First-principles data

rhombohedral Co3Zn4 (R-3m) was studied in WC (remark: doubtful: the cells may differ in a second way, such as a distortion that only some of them made, so their differences needn't come from the stated change), where its density of states N(E) averaged over approximately EF ± 0.2 eV equals 0.966 states/eV per atom.